Calculated properties

Cs₃NbO₈ [I4̄2m, no. 121], neutral Cs vacancy (8-fold site), 48-atom cell, chemical potentials of the pure elements by DFT (PBEsol) → E_f 3.65 eV
KNaLi6Pb2O8 [P1] by DFT-LDA (remark: doubtful: it includes the strain energy of another functional's geometry) → E_form -1.88 eV per atom